| Compound | Symmetry | System | Method | Result |
|---|---|---|---|---|
| CoRu3MoTi3 | P4mm, No. 99 | - | PBEsol | bulk modulus B 232 GPa |
| AlGa4N2As3 | Imm2, No. 44 | - | r2SCAN | bulk modulus B 105 GPa |
| Al5Mo | P6322, No. 182 | - | PBEsol+DMFT | maximum long-time d-shell magnetic moment in the paramagnetic phase 0.061 μB; highest instantaneous on-site magnetic moment of the d electrons 1.728 μB; quasiparticle mass enhancement 1.057 |
| Ni5Co2Sn | I4/mmm | at 2.5 GPa | HSE06 | density of states within about 0.2 eV of the Fermi energy 0.365 states/eV per atom; spin polarization near E_F -35.60 %; maximum spin magnetic moment on a single atom 2.256 μB |